Calculated properties

lutetium yttrium nitride (LuY₂N₃) (Imm2) by DFT-PBEsol → computed bandgap energy 1.96 eV
magnesium zirconium trioxide (MgZrO₃) (R3̄c) by DD-r²SCANH → computed bandgap energy 6.72 eV
GaAl2BN4 (I-4), at 2 GPa by DFT-HSE06 → computed bandgap energy 4.37 eV
Mn-Fe-Al-Pb compound Mn₄Fe₂AlPb (I4/mmm) by mBEEF → computed bandgap energy 0.00 eV
cesium bismuth fluoride (CsBi₂F₇) (Cmmm), at 5 GPa by DFT-HSE06 → computed bandgap energy 4.94 eV
Zn3SbI3 (Pm) by DFT-HSE06 → computed bandgap energy 1.88 eV
calcium rhodium lithium nitride (Ca₂RhLiN) (P4/mmm), on the lattice of Ca2RhAgN by DFT (LDA) → computed bandgap energy 0.00 eV
Ta-Ru compound Ta₂Ru (I4/mcm) by DFT-HSE06 → computed bandgap energy 0.00 eV